Compound  Symmetry  System  Functional  Remark  Formation energy E<sub>f</sub> [eV]
RuCuAl4  R-3m  neutral Cu vacancy, 24-atom cell, from the pure elements  PBEsol  -  1.15
TiPtGe  I-4m2  neutral Ge vacancy, under +0.8% of biaxial strain in the (001) plane (on the ordered crystal's own axes), 24-atom cell, from the pure elements  PBEsol  -  4.12
SrGe<sub>2</sub> (strontium digermanide)  P-3m1  neutral interstitial Sr (Sr<sub>i</sub>), supercell of 27 atoms, under germanium-rich conditions  RPBE+D3  doubtful: it includes the strain energy of another functional's geometry  5.37
RuReB<sub>4</sub>  P-6m2  neutral interstitial C atom (C<sub>i</sub>), pure-element reservoirs, 24-atom supercell  r²SCAN  -  5.45
zinc gallium oxide spinel  -  neutral missing Zn atom (v<sub>Zn</sub>), pure-element reservoirs, 28-atom supercell  LDA  doubtful: it includes the strain energy of another functional's geometry  7.25
Ga<sub>5</sub>InN<sub>6</sub>  P3m1  neutral missing Ga atom (v<sub>Ga</sub>) (site 2 of 5), pure-element reservoirs, 36-atom supercell  PBE  -  6.99
GaIn<sub>2</sub>As<sub>2</sub>Sb  Cm  neutral missing Ga atom (v<sub>Ga</sub>), pure-element reservoirs, 30-atom supercell  PET-OMat-S (machine-learned potential)  -  2.48
As<sub>4</sub>P  Cm  neutral P-on-As antisite defect (P<sub>As</sub>) (site 8 of 8), supercell of 30 atoms, under phosphorus-rich conditions  optB86b-vdW  doubtful: it includes the strain energy of another functional's geometry  0.07
InNi<sub>2</sub>Sc<sub>2</sub>  P4/mbm  neutral missing Ni atom (v<sub>Ni</sub>), pure-element reservoirs, 30-atom supercell  MS2  doubtful: it includes the strain energy of another functional's geometry  0.73
Pt<sub>2</sub>SnSe<sub>6</sub>  P-3m1  neutral Sn-on-Pt antisite defect (Sn<sub>Pt</sub>), pure-element reservoirs, 36-atom supercell  PET-OMat-S (machine-learned potential)  doubtful: it includes the strain energy of another functional's geometry  0.34
spinel cadmium selenochromite  -  neutral missing Cr atom (v<sub>Cr</sub>), pure-element reservoirs, 28-atom supercell  PBEsol  -  2.81
Be3Ni  I4/mmm  neutral Ni vacancy, 36-atom cell, Be-rich  PBEsol  -  1.41
Ge<sub>2</sub>SiN<sub>4</sub>  Cc  neutral Si-on-Ge antisite defect (Si<sub>Ge</sub>) (site 2 of 2), pure-element reservoirs, 28-atom supercell  PBEsol  doubtful: it includes the strain energy of another functional's geometry  -2.19
Ti<sub>2</sub>PbSrO<sub>6</sub>  Pmm2  neutral missing Ti atom (v<sub>Ti</sub>), pure-element reservoirs, 30-atom supercell  MACE-MPA-0 (machine-learned potential)  -  12.63
ZnLaPO  P4/nmm  neutral missing Zn atom (v<sub>Zn</sub>), -2.4% biaxial strain in the (001) plane of the ordered structure, 32-atom supercell, referenced to the pure elements  MACE-MPA-0+D3(BJ) (machine-learned potential)  -  1.03
L12 SnMg<sub>3</sub>  -  neutral Mg-on-Sn antisite defect (Mg<sub>Sn</sub>), supercell of 32 atoms, under tin-rich conditions  WC  doubtful  1.00